{"formula": "Al2SeSI2", "sg": "P-1", "xc": "BEEF-vdW", "volume per atom [Å3/atom]": 36}
{"formula": "CuLaLuNi", "sg": "Amm2, #38", "xc": "HSE06", "electronic DOS in a window of about ±0.2 eV centered on the Fermi energy [states/eV per atom]": 0.624, "average Fermi velocity [10⁵ m/s]": 4.229}
{"formula": "L10 PtV", "xc": "PBEsol", "remark": "without LO-TO splitting", "top zone-centre optical mode [1/cm]": 229}
{"formula": "BiIn6Sb2SeTe2", "sg": "C2/m, #12", "xc": "HSE06", "E_f [eV per atom]": -0.2}
{"formula": "Gd3ScC", "sg": "Pm-3m", "xc": "MACE-MPA-0 (machine-learned potential)", "vL (polycrystal) [km s⁻¹]": 3.833, "speed of sound (shear waves, polycrystal) [km s⁻¹]": 2.211, "Debye temperature from elastic constants [K]": 248.6}
{"formula": "Ba3P2S8", "sg": "R-3m", "xc": "r²SCAN", "volume per atom [Å3/atom]": 26}
{"formula": "ordered Sc0.5Al0.5N", "sg": "R3m, #160", "case": "at 8 GPa", "xc": "HSE06", "calculated smallest valence-to-conduction band gap at the same k-point [eV]": 4.435}
{"formula": "Cu4GaLa", "sg": "Cmmm, #65", "xc": "LDA", "electronic DOS in a window of about ±0.2 eV centered on the Fermi energy [states/eV per atom]": 0.482}